orthorhombic Zn5Ir6Al (Immm) by mBEEF => calculated band gap 0.00 eV
orthorhombic ordered Cs2AgP0.5As0.5 (Amm2), (100) plane strained biaxially by -1.6% by LDA => calculated band gap 0.89 eV
monoclinic indium tantalate (InTaO4) (C2) by HSE => calculated band gap 4.92 eV
monoclinic Cr2ZrS4 (C2/m), ferromagnetic order by HSE => calculated band gap 0.00 eV